Calculated properties

With rev-vdW-DF2, we obtain for the band of the Si-O stretch of O bonded to Hf and Si (mixed with the bend of OH bonded to Si; one mode per cell) at the reacting site after the step O-H* + HfCl4 → O-HfCl3* + HCl on (111) face of silicon with one OH grafted onto each outermost silicon atom (in-plane cell area of 1.2 nm²) (remark: an idealized termination; the product may have lower forms) an average length of the bonds undergoing the stretching vibration of 1.661 Å.
With rev-vdW-DF2, we obtain for the band of the symmetric Mo-C stretch of CH3 bonded to three Mo (one mode per cell) at the reacting site after the step Pt(MeCp)Me3 → Pt(MeCp)Me2* + Me* on bare (110)-oriented Mo (in-plane cell area of 1.1 nm²) (remark: other bonds also changed, which the equation doesn't show; the product may have lower forms) an average length of the bonds undergoing the stretching vibration of 2.375 Å.
With PBEsol, we obtain for the band of the antisymmetric Hf-O stretch of O bonded to three Hf (mixed with the bend of OH bonded to two Hf; the highest in wavenumber of 3 such; one mode per cell) at the reacting site after the step O-H* + O-HfCl3* → (O)2HfCl2* + HCl (earlier: HfCl4 binds at O-H and loses Cl as HCl; one surface proton had also moved) on hydroxylated monoclinic HfO2(001), with 7.6 bridging OH per nm² (1.1 nm² cell) (remark: the product may have lower forms) an average length of the bonds undergoing the stretching vibration of 1.986 Å.
Calculations on the band of the O-H stretch of hydrogen-bonded OH bonded to two Zn (one mode per cell) at the reacting site before the step O-SiH2(NEt2)* + H2O → O-SiH2(OH)* + HNEt2 (earlier: SiH2(NEt2)2 binds at O-H and loses NEt2 as HNEt2) on a-InGaZnO$_4$ terminated by OH at an areal density of 6.9 nm⁻² (in-plane cell area of 1.2 nm²) with r2SCAN+rVV10 (remark: one small patch, and a learned potential made the glass) yield an average length of the bonds undergoing the stretching vibration of 0.971 Å, a Cartesian IFC between the bonded atoms in the bond direction of 45.8 eV/Å² and a H-bond contact distance between H and O of 2.19 Å.